DFT results

Within GW (G0W0 from r²SCAN), AlN is found to have a calculated minimum vertical gap between the valence and conduction bands of 6.36 eV, a quasiparticle renormalization factor Z at the VBM of 0.80 and a spectral weight of the quasiparticle peak at the CBM of 0.83. Experiment gives AlN (P63mc) a band gap of 6.2 eV (2H, direct). Mn3ScGe2 in P6_3/mmc, No. 194 was studied in DFT-r2SCAN (remark: metallic, and in good metals electrons carry most of the heat), where its bulk modulus divided by modulus of rigidity equals 2.81, its v_l equals 4.60 km s⁻¹, its speed of sound (transverse waves) equals 2.26 km s⁻¹, its Debye-averaged speed of sound equals 2.54 km s⁻¹, its Θ_D equals 298 K and its minimal lattice thermal conductivity (k_min) equals 0.79 W m-1 K-1. Within DFT-r2SCAN, TmTbSi2O7 in C2, No. 5 is found to have an effective hole mass 3° away from the [10−1] direction of 1.8 m₀ and an effective mass of holes in the plane normal to that direction of 4.8 m₀. Within DFT-r2SCAN, MoKTeO6 in P-31c, No. 163 is found to have an average electron effective mass of 1.70 m₀. In3Rh4Y in R-3m, No. 166 was studied in DFT-r2SCAN, where its formation energy per atom equals -0.67 eV/atom. Within r²SCAN+U, Co3Cr4P6O24 in P-1, No. 2 is found to have a log-log slope of magnetic moment versus volume of 0.09 and a bulk modulus (K) of 143 GPa. PdLa2Si in Amm2, No. 38 was studied in DFT-r2SCAN, where its absorption cross section per unit volume of a small sphere in water from 400 to 700 nm equals 19 μm²/μm³ and its absorption cross section per unit volume of a small sphere in water from 700 to 1350 nm equals 5.5 μm²/μm³. Within r²SCAN+rVV10, Ba2GdInSe5 in Cmc21 is found to have a modulus of rigidity of 22.7 GPa, a modulus of elasticity in tension of 57.3 GPa, a negative ratio of transverse to axial strain of 0.26, a crystal density of 5.81 g cm⁻³, a bulk modulus (K) of 39.4 GPa and an A_U of 0.53. Within DFT-r2SCAN, Ir3MnBa2O12 in R-3m, No. 166 is found to have a Fermi-level DOS projected onto Ba 5d orbitals (per eV per Ba atom) of 0.050, a Fermi-level DOS projected onto Mn 3d orbitals (per eV per Mn atom) of 0.14, a Fermi-level DOS projected onto Ir 5d orbitals (per eV per Ir atom) of 0.83 and a Fermi-level DOS projected onto O 2p orbitals (per eV per O atom) of 0.19. ScMgAu2 in Fm-3m was studied in DFT-r2SCAN, where its imaginary dielectric function ε_2 (interband only) at 3 eV equals 8.3 and its imaginary dielectric function ε_2 (interband only) at 5 eV equals 8.0. Nb2Al3 in Fdd2 was studied in DFT-r2SCAN, where its plasma energy ħω_p equals 3.24 eV, its Fermi-surface rms average of v_F equals 3.54 ×10⁵ m/s, its λ × ρ_0 equals 17.3 ×10⁻¹⁶ Ω m², its lowest free-carrier plasma energy equals 3.00 eV, its ω_p,max equals 3.44 eV and its ρ_0λ along the best axis equals 15.6 ×10⁻¹⁶ Ω m². SnZnAg2Te3S in Cm, No. 8 was studied in DFT-HSE06, where its calculated energy band gap equals 0.46 eV.